Simulation summary

compound	space group	case	theory	remark	result
cobalt monosilicide	P213, no. 198	B at the Si position	PBEsol + defect scattering theory	not checked against measurements; only the initial slope, as a whole at.% may add far less; may not be converged with the cell's size	dilute-limit defect resistivity per at.% 58.3 μΩ cm per at.%
rhodium silicide	Pnma, no. 62	P at the Rh position	r²SCAN + defect scattering theory	not checked against measurements; only the initial slope, as a whole at.% may add far less	Δρ_0,avg/c in the dilute limit 188 μΩ cm per at.%; dρ_0,a/dc (c → 0) 403 μΩ cm per at.%; dρ_0,b/dc (c → 0) 48.8 μΩ cm per at.%; c-axis residual resistivity per atomic percent in the dilute limit 111 μΩ cm per at.%
Al5W	P6322	Cl on Al's site, the 2b Al site	RPBE + defect scattering theory	not checked against measurements; only the initial slope, as a whole at.% may add far less	Δρ_0,avg/c in the dilute limit 15.5 μΩ cm per at.%
CoSi2	Fm-3m	interstitial Al	r²SCAN + defect scattering theory	not checked against measurements; may not be converged with the cell's size	dilute-limit defect resistivity per at.% 2.21 μΩ cm per at.%